According to HSE, a chemically disordered alloy of MoSe1.767Te0.233 (P63/mmc, hexagonal) has a K-valley conduction band energy relative to the VBM of 1.55 eV.
At the HSE level, a chemically disordered alloy of Hf0.633Zr0.367S3 (P21/m, monoclinic) shows an energy gap to the conduction band edge at the Γ point of 2.00 eV, a gap from the valence-band maximum to the conduction-band edge at zone-boundary k = (0.5, 0, 0) of 2.34 eV and a gap from the valence-band maximum to the conduction-band edge at zone-boundary k = (0.5, 0, −0.5) of 2.44 eV.